Computed values

| Compound | Space group | Method | Remark | InGa₂Al₂N₅–InSc₂Al₂N₅ mixing energy (Imm2 endmembers as reference) [meV atom⁻¹] |
|---|---|---|---|---|
| monoclinic InScGaAl₂N₅ | Cm, No. 8 | DFT-LDA | doubtful: it includes the strain energy of another functional's geometry | 14.20 |